{"compound": "Ag2PbGeO4", "space_group": "P-3m1", "system": "at 4 GPa", "method": "DFT-LDA", "change in volume [%]": -3.963}
{"compound": "MgSnGe2O4", "space_group": "I4mm", "system": "at 2 GPa", "method": "rev-vdW-DF2", "change in volume [%]": -3.634}
{"compound": "HfZrN2", "space_group": "P4/mmm", "system": "at 6 GPa", "method": "GGA-PBEsol", "change in volume [%]": -2.030}
{"compound": "La2AlAs3", "space_group": "P-6m2", "system": "at 0.5 GPa", "method": "GGA-PBEsol", "change in volume [%]": -0.738}
{"compound": "HfBaH6", "space_group": "R-3m", "system": "under an applied pressure of 1.5 GPa", "method": "GGA-PBE", "change in volume [%]": -1.786}
{"compound": "Ni7CoSi4", "space_group": "P-3m1", "system": "under an applied pressure of 20 GPa", "method": "GGA-PBE", "change in volume [%]": -7.782}
{"compound": "CrN", "space_group": "I4/mmm", "system": "at 5 GPa", "method": "GGA-PBEsol", "change in volume [%]": -1.763}
{"compound": "Bi2O2Se", "space_group": "I4/mmm", "system": "at 4.5 GPa", "method": "GGA-PBE", "change in volume [%]": -5.113}